Simulation summary

## Co3NiTi2 (space group R-3m), Sc_Ti, site fraction 1/8
HSE06 results
spin polarisation in the vicinity of the Fermi level: -20.99 %
M_tot per cell: 9.848 μ_B
maximum local spin moment: 1.913 μ_B

## (110)-oriented Fe4GaZn surface (space group C2/m), 14.0 Å slab
PBEsol results
remark: doubtful
spin polarisation in the vicinity of the Fermi level: -21.41 %

## Sc3FeC3 (space group Cmcm), neutral Sc vacancy (site 1 of 2), 28-atom cell
PBEsol results
remark: doubtful: the cells may be in different spin or electronic states, so their differences needn't come from the stated change
spin polarisation in the vicinity of the Fermi level: 0.83 %
M_tot per cell: 0.866 μ_B
maximum local spin moment: 0.548 μ_B

## (100)-oriented FeNiPt2 surface (space group I-4m2), 5.6 Å slab
r²SCAN+rVV10 results
remark: doubtful
spin polarisation in the vicinity of the Fermi level: -51.50 %